First-principles data

We ran r²SCAN (on a learned potential's structures, which DFT didn't relax again where its forces were small, with any size correction from that potential's own relaxations) on YMoN3 (C2/c) and found that its migration barrier for interstitial Cu along the easiest path is 0.79 eV.
We ran r2SCAN meta-GGA on the (130) surface of AlSiCN (Pmn21) and found that its surface energy is 2.55 J/m2.
When K₂Na₂GaVN₄ (P2₁/c) is calculated with HSE06 hybrid DFT, the calculated least direct gap is 2.82 eV.
When Cu₂Nb₂Se₃S (P2₁/m) is calculated with HSE06 hybrid DFT, the calculated band gap is 0.07 eV.
When Lu₃AsSe₃ (I4₁32) is calculated with r2SCAN meta-GGA, the shear modulus is 40 GPa and the Young's modulus is 97 GPa.
We ran r2SCAN meta-GGA on CaZnOS (P63mc) and found that its magnetic moment is 0.00 μB/atom.
We ran G0W0 from r²SCAN (with r²SCAN's spin-orbit coupling added) on TeSe₃ (P3₁21) and found that its calculated least direct gap by G0W0 with spin-orbit coupling is 1.31 eV and its calculated excess of the least direct gap over the band gap by G0W0 with spin-orbit coupling is 0.04 eV.
When W₃SeS₅ (C2/m) is calculated with HSE06+D3, the calculated band gap is 1.21 eV.
When K₅Ti₄O₆F₉ (P-3m1) is calculated with HSE06 hybrid DFT, the calculated least direct gap is 4.44 eV and the density is 3.39 g/cm³.
We ran r²SCAN+rVV10 on CuZn₃Al₂ (P6₃/mmc) and found that its volume is 14.1 Å³/atom.
We ran HSE06 hybrid DFT on YbSiO3 (C2/c) and found that its calculated least direct gap is 1.63 eV.
We ran HSE06 hybrid DFT on Th₃SbN₃ (C2/m) and found that its calculated band gap is 1.21 eV.
We ran r2SCAN meta-GGA on the (201) surface of IrGa (P213) and found that its surface energy is 1.78 J/m2.
When the (001) surface of Cu₂Al₂Te₃Se (C2) is calculated with r²SCAN+rVV10, the surface energy is 0.57 J/m2.
When Mg₂₅SnSe₂₇ (Imm2) is calculated with r²SCAN+rVV10, the formation energy is -1.39 eV/atom.
We ran HSE06 hybrid DFT on MgInPSe (Pmn21) and found that its complexity factor of the holes in HSE06 is 4.3, its hole mass in HSE06, in the lightest direction is 0.17 mₑ, its hole mass in HSE06, in the heaviest direction is 24.97 mₑ, its least vertical distance from the holes' band to the next, near its edge, in HSE06 is 0.21 eV, its assured complexity factor of the holes in HSE06 is 4.3 and its assured density-of-states mass of the holes in HSE06 is 1.13 mₑ.